Simulation summary

the gas-phase dissociation CH2FCN → CHFCN + H, parent molecule: fluoroacetonitrile by B2GP-PLYP-D3(BJ)//ωB97X-D3(BJ) (remark: not checked against measurements) -> bond strength (BDE, 0 K) 3.87 eV
amorphous In-Ga-Zn oxide (In:Ga:Zn = 1:2:1), O atom (bonded to 1 In, 2 Ga and 1 Zn; 3.71 Å from the defect) at an O vacancy holding one H (charge -1; as H on metal; the missing O was bonded to 1 In, 2 Ga and 1 Zn; nearest metals Ga at 1.8 Å, In at 2.0 Å, In at 2.2 Å, Zn at 2.5 Å and In at 3.2 Å) by LAK on r²SCAN geometries (remark: such values missed their lab check; a learned potential made the glass; the structure isn't a minimum in HSE06; metals trap two of the electrons, and in HSE06 such forms are almost never as stable as charge +1) -> ¹⁷O QCC (C_Q) 4.04 MHz
AlH(CH3)2 + HCOOH → AlH(HCOO)(CH3) + CH4 (gas-phase protonolysis) by r²SCAN-D4//ωB97X-D3(BJ) -> enthalpy change of the reaction at 298 K -216.5 kJ/mol
bare Mo(110), reaction InMe3 → InCH3* + CH3* + CH3* (in which further bonds part too; InMe3 = trimethylindium), 1.12 nm² cell, gas at 10 Pa by transition-state theory on r²SCAN+rVV10 (remark: this method missed its lab check on sticking probabilities; an upper limit; no saddle was found) -> log10 of the reactive uptake coefficient at 250 °C 0.0
wurtzite AlN with Be on 16.7% of the cation sites and Ti on 16.7% of the cation sites, stress-free, one quasi-random Al32Be8Ti8N48 cell by HSE06 -> longitudinal wave velocity along the c axis at constant electric displacement 9.56 km/s
Pd on Se's site in free-standing monolayer 2H-MoSe2 by rev-vdW-DF2 (remark: a lower bound, as the guest's own compounds aren't counted; not checked against measurements) -> neutral dopant formation energy in Mo-rich conditions with fcc Pd as the dopant reference 1.52 eV, neutral dopant formation energy in Se-rich conditions with fcc Pd as the dopant reference 2.44 eV
amorphous InGaZnO4 of low density (5.53 g/cm³), O atom (bonded to 1 Ga and 3 Zn; 2.89 Å from the defect) at an O vacancy holding two H (charge +2; as one H on metal and a hydroxyl; the missing O was bonded to 1 Ga and 2 Zn; nearest metals Ga at 2.1 Å, Zn at 2.2 Å, Zn at 2.5 Å, Zn at 3.3 Å and Ga at 3.9 Å) by HSE06 on r²SCAN geometries (remark: such values missed their lab check; a learned potential made the glass) -> ¹⁷O QCC (C_Q) -1.30 MHz
the reaction TiBr4(g) + 10/3 SiH3CH3(g) → TiSi2(s) + 4/3 SiBr3CH3(g) + 4 H2(g) + 2 CH4(g) by RPBE//rev-vdW-DF2 (remark: this method missed its lab check, putting depositions too far uphill) -> electronic energy of reaction -0.37 eV, thermodynamic driving force as ΔG of reaction at 200 °C, each gas at 1 bar -1.64 eV, thermodynamic driving force as ΔG of reaction at 300 °C, each gas at 1 bar -1.90 eV, thermodynamic driving force as ΔG of reaction at 400 °C, each gas at 1 bar -2.16 eV
isolated system of one neutral ruthenium atom and one neutral lanthanum atom, lowest unrestricted SCF solution located by scalar-relativistic r²SCAN -> net number of unpaired electrons at 1.5 Å 1, net number of unpaired electrons at 1.6 Å 1, net number of unpaired electrons at 1.8 Å 1, net number of unpaired electrons at 2 Å 1
gas-phase dissociative ionization e⁻ + GaMe2(OEt) → GaMe2⁺ + OEt + 2 e⁻ by CCSD(T)//ωB97X-D3(BJ) (remark: not checked against measurements; a structure keeps a stray imaginary mode) -> thermodynamic threshold energy at 0 K 10.18 eV
Cl occupying an interfacial Si site in the coincidence-matched Si-terminated CoSi2(111)/Ti(0001) heterostructure, one solute per 0.86 nm² of interface, lattice-matched at 7:12 surface cells with a 10.9° twist, mismatch strain of -2.2% and -2.2% taken up by Ti by RPBE (remark: not checked against measurements; an idealized interface, with no sites tried inside the Ti; the partner has distorted; the interface was relaxed in a higher electronic state; the solute relaxes over 1 Å off that site) -> minimum segregation energy over all sites, relative to a substitutional site in bulk CoSi2 (negative if bound) -1.96 eV
reaction SiHI3* → SiHI2* + I* on Si-terminated ZrSi2(021) (axes c < a < b) by RPBE//rev-vdW-DF2 (remark: no saddle, as the path falls straight to the products; the reactant is unbound in this method, so this means little; the top lies below the separated reactants or products) -> forward barrier on the proposed reaction coordinate, measured from the adsorbed reactant -0.20 eV